We ran transition-state theory on rev-vdW-DF2//r2SCAN+rVV10 on the reaction O-H* + Ru(EtCp)2 → O-Ru(EtCp)* + EtCpH (Ru(EtCp)2 = bis(ethylcyclopentadienyl)ruthenium) at a full inhibitor layer of 1,3-diisopropylimidazol-2-ylidene (bound by IiPr + H* → C9H17N2*; 0.7 per nm²) on methylated a-SiO2 (SiOCH model) with 2.8 Si-CH3 and 1.4 OH per nm² (1.45 nm² surface unit cell, gas-phase pressure of 10 Pa) (remark: not checked against measurements; one patch of a glass that a learned potential made; the slab may have a lower form; with estimated vibrations) and found that its Arrhenius activation energy Ea with the adsorbed state as initial state, T = 250 °C is 2.77 eV, its base-10 logarithm of the unimolecular rate constant from the adsorbed state in s⁻¹ at 250 °C is -13.5, its log10(k_rev/s⁻¹) at 250 °C is 7.9, its Arrhenius activation energy of the gaseous product's desorption step, 250 °C is 1.25 eV, its lg(k_des/s⁻¹) for gaseous product desorption, T = 250 °C is 7.2 and its base-10 logarithm of the reactive sticking coefficient, 250 °C is -26.0.
When the reaction C5H7O2* + H2O → Hacac + OH* at a full inhibitor layer of acetylacetone (enol) (bound by Hacac → C5H7O2* + ½ H2; 2.5 per nm²) on Ru (0001), bare (1.57 nm² surface unit cell, gas-phase pressure of 10 Pa) is calculated with transition-state theory on optB88-vdW//r2SCAN+rVV10 (remark: r2SCAN+rVV10 missed its lab check on layers' densities and losses; a higher saddle may lie on the way), the Arrhenius activation energy Ea with the adsorbed state as initial state, T = 250 °C is 0.54 eV, the base-10 logarithm of the unimolecular rate constant from the adsorbed state in s⁻¹ at 250 °C is 7.7, the log10(k_rev/s⁻¹) at 250 °C is 8.3 and the base-10 logarithm of the reactive sticking coefficient, 250 °C is -5.7.